DFT results

ordered Sc₀.₅Al₀.₅N [P4̄m2], external pressure of 1.5 GPa
functional: DFT-PBEsol
remark: without LO-TO splitting
maximum zone-center phonon frequency (no LO-TO splitting): 661 cm-1

TaMoRuPt [Pmmm]
functional: DFT (LDA)
ΔHf: -0.37 eV per atom

Zr₃Zn₂In [P4/mmm]
functional: r²SCAN+SOC
ΔHf: -0.33 eV per atom

TiHfCN [Pmm2], on the lattice of TiNbCN
functional: HISS
density of electronic states g(E) within roughly 0.2 eV on either side of the Fermi level: 0.304 states/eV per atom
average vF: 4.543 10⁵ m/s

gupeiite (Fe₃Si), uniaxially strained by -2.4% along [001]
functional: LDA+SOC
density of electronic states g(E) within roughly 0.2 eV on either side of the Fermi level: 1.004 states/eV per atom
largest atomic spin magnetic moment: 2.419 μB
maximum on-site orbital magnetic moment (absolute value): 0.051 μB
observed: unstrained Fe3Si (Cu2MnAl type, Fm-3m): ordered moment = 2.15 μB (for Fe, Fe II site)

MgBi₄O₈ [P1̄]
functional: DFT-HSE06
remark: without LO-TO splitting
maximum zone-center phonon frequency (no LO-TO splitting): 590 cm-1

YCuRh2C [P4/mmm]
functional: r²SCAN+D3(BJ)-ATM
calculated bandgap: 0.00 eV

Be2Zn3CdSe2Te4 [C2], -2% uniaxial strain along [100]
functional: DFT-HSE06
remark: without LO-TO splitting
maximum zone-center phonon frequency (no LO-TO splitting): 471 cm-1